optB88-vdW//rev-vdW-DF2 run on cyclo-C(C)CHCHCHCH adsorbed on Rh(111) (remark: the same calculation in rev-vdW-DF2 missed its lab check) finished: formation energy relative to CH₄(g) and H₂(g) = 5.82 eV
HSE06 (relaxed in HSE06) run on interstitial Cl in amorphous Ga-Zn oxide (Ga:Zn = 1:1), at a site where it rests at charge -1 as a chloride ion, with Cl bonded to Zn at 2.39 Å, Zn at 2.46 Å, Zn at 2.75 Å, Fermi level at the conduction band minimum, against ½Cl2 (remark: a learned potential made the glass; not checked against measurements; one site in one model) finished: E_form, charge state -1 = -0.78 eV
rev-vdW-DF2 run on cyclo-C(CHCH)CH(O)CHCHCHCH adsorbed on Ru(101̄5) (remark: this method missed its lab check) finished: formation energy referenced to gas-phase CH₄, H₂O and H₂ = 6.32 eV
HISS run on O-site Cl dopant in a-In₂O₃, O site, d(In–O) = 2.09, 2.14, 2.17 Å in the defect-free cell, EF = E_CBM, chemical potentials from ½Cl₂ and ½O₂ (remark: a learned potential made the glass; not checked against measurements; one site in one model) finished: E_form, charge state +1 = 0.70 eV
r2SCAN+rVV10//rev-vdW-DF2 run on Mo(CO)2(NO) adsorbed on Mo(111) (remark: the same calculation in rev-vdW-DF2 missed its lab check) finished: formation energy relative to Mo(s), CH₄(g), H₂O(g), NH₃(g) and H₂(g) = 2.83 eV
HSE06 run on interstitial H near the interface in model 2 of a-SiO₂ on a-InGaZnO₄, host a-InGaZnO₄, depth from interface 1: 3.1 Å, bonded neighbors: 1 O at q = +1, 1 Zn at q = -1, Fermi level: VBM of a-InGaZnO₄, reservoir: H₂ molecules (remark: one site in one model; not checked against measurements) finished: E_form(q = +1) = -3.14 eV
RPBE//rev-vdW-DF2 run on Ta(N(CH3)2)4(NH3) adsorbed on N-terminated ε-TaN(10-11) (remark: the same calculation in rev-vdW-DF2 missed its lab check; some starts fell apart, so it may be short-lived) finished: formation energy taking Ta(s), CH₄(g), NH₃(g) and H₂(g) as the reference states = 8.85 eV
r2SCAN+rVV10//rev-vdW-DF2 run on Al(C₂H₅)₃Cl on Al-terminated Al₃Ta(110) (remark: the same calculation in rev-vdW-DF2 missed its lab check) finished: formation energy taking Al(s), CH₄(g), HCl(g) and H₂(g) as the reference states = 2.04 eV
r2SCAN+rVV10//rev-vdW-DF2 run on AlH₂/Pt(111) adsorption system (remark: the same calculation in rev-vdW-DF2 missed its lab check; a bond is so stretched that an adsorbate may be little more than its pieces) finished: E_f relative to Al(s) and H₂(g) = -2.34 eV
optB88-vdW//rev-vdW-DF2 run on Ru(tmm)(CO)2 adsorbed on Al-terminated RuAl(100), tmm: trimethylenemethane (remark: the same calculation in rev-vdW-DF2 missed its lab check; a bond is so stretched that an adsorbate may be little more than its pieces) finished: formation energy taking Ru(s), CH₄(g), H₂O(g) and H₂(g) as the reference states = 4.93 eV
DD-PBE0 run on O-site F dopant in a-InGaZnO₄, at an O site originally bonded to Ga at 1.88 Å, Zn at 2.06 Å, Ga at 2.15 Å, In at 2.18 Å, Fermi level at the conduction band minimum, against ½F2 and ½O2 (remark: a learned potential made the glass; not checked against measurements; one site in one model; may include the glass's own relaxation) finished: E_form, charge state +1 = -1.01 eV, E_form, charge state -1 = 0.42 eV
HSE06 run on O at an interstitial site in amorphous In-Ga oxide (In:Ga = 2:1 at. ratio), at a site where it rests at charge 0 as a peroxide ion, with O bonded to Ga at 1.96 Å, Ga at 2.23 Å, and O bonded to Ga at 1.96 Å, In at 2.28 Å, Fermi level at the conduction band minimum, against ½O2 (remark: a learned potential made the glass; not checked against measurements, and a related check on crystals missed; one site in one model) finished: E_form, charge state 0 = 1.22 eV, E_form, charge state -2 = -0.25 eV
r2SCAN run on oxygen vacancy near the a-HfO₂/a-InGaZnO₄ interface, a-InGaZnO₄ side, 6.5 Å from interface 2, local coordination 1 Ga + 1 In + 1 Zn, Fermi level at the valence band maximum of a-InGaZnO₄, O₂ molecule reference (remark: one site in one model; not checked against measurements) finished: E_form(q = +1) = 3.36 eV, E_form(q = 0) = 4.15 eV
r2SCAN+rVV10//rev-vdW-DF2 run on BH adsorbed on Cu(111) (remark: the same calculation in rev-vdW-DF2 missed its lab check) finished: formation energy relative to BH₃(g) and H₂(g) = -0.39 eV
HISS run on F interstitial in 2:2:1 (In:Ga:Zn) amorphous In-Ga-Zn oxide, fluoride site in the -1 state, cation–F distances 2.19 Å (In), 2.21 Å (Ga), 2.21 Å (In), EF at the CB edge, vs. ½F₂ (remark: a learned potential made the glass; not checked against measurements; one site in one model) finished: E_form, charge state -1 = -3.66 eV
HSE06 (relaxed in HSE06) run on fluorine incorporated in place of oxygen in an amorphous Ga-Zn-O network (Ga-to-Zn ratio of 2 to 1), on a threefold O site with Ga (1.82, 1.84 Å) and Zn (1.95 Å) neighbors in the defect-free host, Fermi energy at the conduction band edge, with respect to ½F₂ and ½O₂ (remark: a learned potential made the glass; not checked against measurements; one site in one model; includes a lasting rearrangement of the glass) finished: E_form, charge state +1 = -0.24 eV, E_form, charge state -1 = 0.46 eV